α-GaPO4 [P3121], Cl on O's site, site 6c at 0.13 0.73 0.8 / r²SCAN with HSE06 band edges / transition level above valence band (+1/-1) 4.83 eV / transition level below conduction band (+1/-1) 1.85 eV
CuZn2AlSe4 [I-42m], Se vacancy / r²SCAN with HSE06 band edges / transition level above valence band (+2/0) 0.76 eV / transition level below conduction band (+2/0) 1.48 eV / transition level above valence band (0/-1) 1.76 eV / transition level below conduction band (0/-1) 0.48 eV / transition level above valence band (-1/-2) 2.19 eV / transition level below conduction band (-1/-2) 0.05 eV